Calculations on Co$_{2}$TiSc in P4/mmm, No. 123 with PBEsol+DMFT yield a maximum PM-phase persistent d-shell moment of 0.304 Bohr magnetons and a max. d-shell μ$_{inst}$ of 1.613 Bohr magnetons.

Calculations on InVO$_{3}$ in R3c, No. 161 with PBEsol+DMFT yield a maximum PM-phase persistent d-shell moment of 1.952 Bohr magnetons and a max. d-shell μ$_{inst}$ of 2.139 Bohr magnetons.

With PBEsol+DMFT, we obtain for a gallium-for-manganese substitution in Mn$_{2}$K$_{2}$RbF$_{7}$ in I4/mmm, No. 139 (1 of 4 replaced) (remark: not the ground state) a maximum PM-phase persistent d-shell moment of 4.912 Bohr magnetons and a max. d-shell μ$_{inst}$ of 4.920 Bohr magnetons.

With PBEsol+DMFT, we obtain for an arsenic-for-selenium substitution in Fe$_{3}$MnSe$_{4}$ in P-42m, No. 111 (1 of 16 replaced) a maximum PM-phase persistent d-shell moment of 1.910 Bohr magnetons and a max. d-shell μ$_{inst}$ of 2.559 Bohr magnetons.

Calculations on an indium-for-germanium substitution in melilite-type MnSr$_{2}$Ge$_{2}$OS$_{6}$ (1 of 8 replaced) with PBEsol+DMFT (remark: not the ground state) yield a maximum PM-phase persistent d-shell moment of 4.735 Bohr magnetons and a max. d-shell μ$_{inst}$ of 4.765 Bohr magnetons.

With PBEsol+DMFT, we obtain for Ti4Ta4W3 in C2/m a maximum PM-phase persistent d-shell moment of 0.187 Bohr magnetons, a max. d-shell μ$_{inst}$ of 1.641 Bohr magnetons and a quasiparticle mass enhancement factor m*/m$_{b}$ of 1.096.

With PBEsol+DMFT, we obtain for a (100)-oriented surface of CuNiZrSi$_{2}$ in I-4m2, No. 119 (d$_{slab}$ = 3.7 Å) a maximum PM-phase persistent d-shell moment of 0.045 Bohr magnetons, a max. d-shell μ$_{inst}$ of 0.979 Bohr magnetons and a quasiparticle mass enhancement factor m*/m$_{b}$ of 1.054.

Calculations on a lithium-for-niobium substitution in cubic NbBaO$_{3}$ (1 of 8 replaced) with PBEsol+DMFT yield a maximum PM-phase persistent d-shell moment of 0.183 Bohr magnetons and a max. d-shell μ$_{inst}$ of 1.434 Bohr magnetons.

With PBEsol+DMFT, we obtain for Fe substituting for Al in γ-TiAl in P4/mmm (12.5% Fe) a maximum PM-phase persistent d-shell moment of 0.909 Bohr magnetons and a max. d-shell μ$_{inst}$ of 2.027 Bohr magnetons.

With PBEsol+DMFT, we obtain for β-Al$_{9}$Mn$_{3}$Si a maximum PM-phase persistent d-shell moment of 0.846 Bohr magnetons and a max. d-shell μ$_{inst}$ of 2.063 Bohr magnetons.

With PBEsol+DMFT, we obtain for Ru substituting for Ir in IrGaAl4 in Fddd (1 in 4) a maximum PM-phase persistent d-shell moment of 0.064 Bohr magnetons and a max. d-shell μ$_{inst}$ of 1.318 Bohr magnetons.

With PBEsol+DMFT, we obtain for Cr$_{2}$ZnTe$_{4}$ in Fd-3m, No. 227 a maximum PM-phase persistent d-shell moment of 3.403 Bohr magnetons and a max. d-shell μ$_{inst}$ of 3.607 Bohr magnetons.

With PBEsol+DMFT, we obtain for Zn$_{2}$Ni$_{9}$Sb in P4/mmm, No. 123 a maximum PM-phase persistent d-shell moment of 0.285 Bohr magnetons and a max. d-shell μ$_{inst}$ of 1.010 Bohr magnetons.

With PBEsol+DMFT, we obtain for a neutral vanadium self-interstitial in V$_{2}$HfSrO$_{8}$ in P-3m1, No. 164 (36-atom host supercell) a maximum PM-phase persistent d-shell moment of 1.917 Bohr magnetons and a max. d-shell μ$_{inst}$ of 2.122 Bohr magnetons.

With PBEsol+DMFT, we obtain for a (100)-oriented surface of MnCaSb$_{2}$ in P4/nmm, No. 129 (d$_{slab}$ = 10.7 Å) (remark: not the ground state) a maximum PM-phase persistent d-shell moment of 3.440 Bohr magnetons and a max. d-shell μ$_{inst}$ of 3.594 Bohr magnetons.

With PBEsol+DMFT, we obtain for CrInBaF$_{6}$ in P3m1, No. 156 a maximum PM-phase persistent d-shell moment of 2.935 Bohr magnetons and a max. d-shell μ$_{inst}$ of 3.018 Bohr magnetons.